1. Al5P4As (space group Imm2, no. 44): HSE06 computed smallest valence-to-conduction band gap at the same k-point 2.145 eV
2. Pb2SnZnS4 (space group Pm, no. 6): optB88-vdW computed smallest valence-to-conduction band gap at the same k-point 1.460 eV
3. Sr3GeO4 (space group Amm2, no. 38): evGW0@r2SCAN computed smallest valence-to-conduction band gap at the same k-point 3.575 eV
4. CaCd2Ga2N4 (space group Cm), on the lattice of CaMg2Ga2N4: HSE06 computed smallest valence-to-conduction band gap at the same k-point 1.705 eV
5. Be2SnGeAs4 (space group I-4, no. 82): GLLB-SC computed smallest valence-to-conduction band gap at the same k-point 1.430 eV
6. AlSCl (space group C2/m): M11-L computed smallest valence-to-conduction band gap at the same k-point 4.268 eV
7. Ag7TaO6 (space group R3): DD-RSH-CAM computed smallest valence-to-conduction band gap at the same k-point 2.307 eV
8. K2Na2SeTe (space group P4mm, no. 99): HSE06 computed smallest valence-to-conduction band gap at the same k-point 2.750 eV